Calculated properties

Within r2SCAN-D4//ωB97X-D3(BJ), the gas-phase dissociative ionization e⁻ + PhCN → C7H4N⁺ (SMILES N#Cc1[c]cccc1) + H + 2 e⁻ (parent molecule: benzonitrile) is found to have a 0 K thermochemical threshold energy of 13.67 eV.
SiI adsorbed on the ScSi (010) face terminated by scandium and silicon (c axis shortest, b axis longest) was studied in rev-vdW-DF2 (remark: the program warned about an electronic state; some starts fell apart, so it may be short-lived), where its net atoms-in-molecules (AIM) charge of the adsorbate equals -1.08 e, its adsorption-induced work function change at a coverage of one adsorbate per 1.16 nm² equals 0.69 eV and its harmonic ν_max of the adsorbate equals 295 cm-1.
inward diffusion of H at the Ru/Si-terminated CsCl-type RuSi(110) surface (1.4 H/nm², most stable site at depth ≤ 2.15 Å → most stable site at 2.15–4.3 Å depth) was studied in RPBE on rescaled rev-vdW-DF2 geometries (remark: not checked against measurements), where its ZPE-uncorrected overall barrier equals 0.68 eV.
Within B2GP-PLYP-D3(BJ)//ωB97X-D3(BJ), the gas-phase dissociative electron attachment e⁻ + Si(vinyl)Cl3 → Si(vinyl)Cl2 + Cl⁻ (remark: not checked against measurements) is found to have a 0 K thermochemical threshold energy of 1.17 eV.
the gas-phase reaction AlMe2(OEt) → AlHMe2 + MeCHO was studied in ωB97M-V//PBE0-D3(BJ) (remark: not checked against measurements; the saddle lies below the separated products), where its enthalpy of activation, ΔH‡, at T = 298 K for one step equals 154.4 kJ/mol, its activation Gibbs energy ΔG‡ at 298 K and 1 bar for a single step equals 159 kJ/mol, its activation Gibbs energy ΔG‡ at 500 K and 1 bar for a single step equals 160 kJ/mol and its activation Gibbs energy ΔG‡ at 700 K and 1 bar for a single step equals 161 kJ/mol.
An H atom (neighbours Ga at 1.69 Å (which has 3 O), Zn at 1.74 Å (3 O); nearest O at 2.56 and 2.65 Å) at interstitial H (charge -1; as H on metal; nearest metals Ga at 1.7 Å, Zn at 1.7 Å, Ga at 3.0 Å, In at 3.3 Å and Ga at 3.4 Å) in InGaZnO4 (amorphous) was studied in HSE06 on r2SCAN geometries (remark: such values missed their lab check, which had only other elements; a learned potential made the glass; the structure isn't a minimum in HSE06; usually not the lowest form at this charge), where its ²H NMR quadrupolar coupling parameter C_Q equals 0.063 MHz and its quadrupole asymmetry parameter η equals 0.39.
AlNi [No. 221] (shear plane (123), shear direction [11-1], remaining stresses zero) was studied in DFT-PBEsol, where its shear stress (true) at 1.4% applied shear strain equals 0.74 GPa, its shear stress (true) at 3.5% applied shear strain equals 1.93 GPa, its shear stress (true) at 7% applied shear strain equals 4.05 GPa, its shear stress (true) at 10.5% applied shear strain equals 6.13 GPa, its shear stress (true) at 14% applied shear strain equals 7.91 GPa and its shear stress (true) at 17.5% applied shear strain equals 9.44 GPa.
the dissociation of adsorbed N2H4 into 2 adsorbed NH2 on Rh(111) at an acac precoverage of 1.9 nm⁻² (1.57 nm² cell, acac: acetylacetonate) was studied in RPBE//rev-vdW-DF2 (remark: the clean surface's cell may differ in width), where its ΔETS relative to the clean surface (gas-phase reference for both) equals 0.21 eV.